Crystal  Symmetry  Case  Functional  Result
GeSb2Te4  R3m  atomically thin sheet, 1L  rev-vdW-DF2  mean distance to the closest neighbouring atom 2.981 angstrom; vertical distance between the top and bottom atoms 11.14 angstrom; unit cell dimension a 4.236 angstrom
InGaS2  R3m  atomically thin sheet, 4L  PBE+D3(BJ)  mean distance to the closest neighbouring atom 2.446 angstrom; vertical distance between the top and bottom atoms 28.61 angstrom; average interlayer distance d 7.890 angstrom